First-principles data

rSCAN predicts that NaCl-type CsF has a hole mass (harmonic mean over directions) of 1.952 m_e.
PBEsol predicts that Ba2O9SrTi3 [Cmmm, orthorhombic] ((001) biaxial strain, ε = +3%) (remark: doubtful) has a hole mass (harmonic mean over directions) of 1.183 m_e.
PBEsol predicts that cubic N4Si3 ((110) biaxial strain, ε = -1.6%) (remark: doubtful) has a hole mass (harmonic mean over directions) of 0.692 m_e.
LDA gives hexagonal GaP ((0001) biaxial strain, ε = +1.5%) a hole mass (harmonic mean over directions) of 0.252 m_e, an energy relative to the unstrained cell of 5.610 meV/atom and a mean in-plane stress, positive in tension of 2.994 GPa. In the lab, unstrained GaP (zincblende, F-43m) shows a hole mass of 0.5 m_e (300 K).